Simulation summary

crystal, symmetry, theory, result
LiOH, P4/nmm, r2SCAN+rVV10, in-plane (ab) electron effective mass 0.67 m0; electron effective mass along the c axis 0.72 m0
CrVO4-type iron phosphate, -, r2SCAN+U, mean atoms-in-molecules (AIM) charge on Fe 2.04 e; mean atoms-in-molecules (AIM) charge on P 3.89 e; mean atoms-in-molecules (AIM) charge on O -1.48 e
Cr-Mn-Al compound Cr₂MnAl, P4mm, r2SCAN, resistivity–mean free path product along the worst axis 28.7 ×10⁻¹⁶ Ω m²; charge-current spin polarization Pj 13 %
calcium nickel fluoride (CaNiF₄), C2/c, r2SCAN+U, shear modulus 42.7 GPa; Young's modulus 111 GPa; ν 0.30; theoretical density 3.96 g cm⁻³; bulk modulus under hydrostatic loading 92.8 GPa; universal anisotropy factor AU 0.29
PaHSeBr, R3m, r2SCAN+rVV10, per-atom electron population of the occupied Pa(6d) states 2.5; per-atom electron population of the occupied Pa(5f) states 1.8; centroid of the occupied Pa 5f PDOS (EF = 0) -1.69 eV; per-atom electron population of the occupied H(1s) states 1.0; centroid of the occupied H 1s PDOS (EF = 0) -5.09 eV; per-atom electron population of the occupied Se(4p) states 4.3
InSb4F13, I-4, r2SCAN, effective hole mass parallel to the ab plane 13 m0; hole effective mass along [001] 20 m0
Pd-Pt-Ga compound Pd₂PtGa, Fmmm, r2SCAN, wavelength of the dip in reflectivity 690 nm; reflectance at the local minimum of the reflection spectrum 57 %
strontium magnesium iridium oxide (Sr₂MgIrO₆), Fm3̄m, r2SCAN, per-atom electron population of the occupied Ir(5d) states 6.0; VBM-referenced center of mass of the occupied Ir 5d partial DOS -5.49 eV; per-atom electron population of the occupied O(2p) states 5.1; VBM-referenced center of mass of the occupied O 2p partial DOS -3.07 eV
AuRuTe4, P2/m, r2SCAN+rVV10, resistivity–mean free path product along the worst axis 117 ×10⁻¹⁶ Ω m²
ordered Sr₀.₅Ca₀.₅MnO₃, Pmc2₁, r2SCAN+U, per-atom electron population of the occupied Mn(3d) states 4.8; VBM-referenced center of mass of the occupied Mn 3d partial DOS -4.06 eV; per-atom electron population of the occupied O(2p) states 5.1; VBM-referenced center of mass of the occupied O 2p partial DOS -2.31 eV
ordered Ta₀.₅Nb₂.₅Rh, P4̄m2, r2SCAN, per-atom electron population of the occupied Ta(5d) states 3.9; centroid of the occupied Ta 5d PDOS (EF = 0) -2.33 eV; per-atom electron population of the occupied Nb(4d) states 4.2; centroid of the occupied Nb 4d PDOS (EF = 0) -2.31 eV; per-atom electron population of the occupied Rh(4d) states 8.1; centroid of the occupied Rh 4d PDOS (EF = 0) -3.28 eV
scandium palladium selenide (Sc₃PdSe), Cmcm, r2SCAN, reflectivity for light of wavelength 450 nm 33 %; reflectivity for light of wavelength 550 nm 34 %; reflectivity for light of wavelength 633 nm 44 %; reflectivity for light of wavelength 650 nm 47 %
C₁₃H₁₀BrN₅O₈, P1, r2SCAN+rVV10, E_form -0.18 eV/atom
ordered Hf₀.₅Zr₀.₅B₂, Pmmm, r2SCAN, partial DOS of Hf 5d states at EF per eV and Hf atom 0.18; partial DOS of Zr 4d states at EF per eV and Zr atom 0.21; partial DOS of B 2p states at EF per eV and B atom 0.036
rubidium scandium protactinium telluride (Rb₃Sc₃PaTe₈), R3̄m, r2SCAN+rVV10, per-atom electron population of the occupied Rb(4p) states 6.0; VBM-referenced center of mass of the occupied Rb 4p partial DOS -12.14 eV; per-atom electron population of the occupied Sc(3d) states 1.6; per-atom electron population of the occupied Pa(6d) states 2.5; per-atom electron population of the occupied Pa(5f) states 1.8; VBM-referenced center of mass of the occupied Pa 5f partial DOS -0.70 eV
strontium indium ruthenium oxide (Sr₂InRuO₆), P2₁/c, r2SCAN, elastic stiffness constant C11 245 GPa; elastic stiffness constant C12 125 GPa; elastic stiffness constant C13 120 GPa; elastic stiffness constant C22 240 GPa; elastic stiffness constant C23 99.4 GPa; elastic stiffness constant C33 265 GPa